Simulation summary

formula, space group, functional, density [g/cm³], energy above competing phases [meV/atom], cohesive energy [eV/atom]
scandium hafnium oxide Sc2Hf5O13, "P1, no. 1", r²SCAN, 8.76, 30, 7.63
ClI2Li3, "I-4m2, no. 119", r2SCAN+rVV10, 3.13, 28, 3.10